DFT results

Compound, Symmetry, Method, n(E ⊥ c) at 589 nm, Refractive index for 589 nm light polarised parallel to the c-axis
CsCr3S3, P63/m, r2SCAN shifted to the HSE06 gap, 2.55, 4.24
BaSeO4, "I4_1/a, No. 88", r2SCAN shifted to the HSE06 gap, 1.76, 1.75